When gaseous NbO(OH)3⁻ (doublet, anion of: trihydroxooxoniobium) is calculated with ωB97X-D3(BJ), the length of the shortest bond between central Nb and ligand O is 1.739 angstrom, the maximum centre-to-ligand Nb–O distance is 2.043 angstrom, the min ∠O-Nb-O is 81 degrees and the largest O–Nb–O bond angle is 117 degrees.